Calculated properties

Q: What does optB88-vdW//rev-vdW-DF2 give for the reaction Mo((CH3)3CN)2(C2H5)Cl* + H* → Mo((CH3)3CN)2Cl* + C2H6* on Mo(110) (remark: the same calculation in rev-vdW-DF2 missed its lab check; a bond is so stretched that an adsorbate may be little more than its pieces; the barrier may be far too high, as the path may not begin at the reactant's lowest pose)?
A: The E_act vs. separately adsorbed reactants is 1.16 eV.